First-principles data

1. Bi (space group No. 129), at 1.5 GPa: PBEsol calculated electronic band gap 0.00 eV [expt.: Bi (phase not stated): band gap = 0.8 eV (monolayer, planar honeycomb bonded to SiC(0001), topologically nontrivial gap)]
2. GaTe, atomically thin sheet, +2% biaxial strain in its plane: r2SCAN+rVV10 calculated electronic band gap 1.64 eV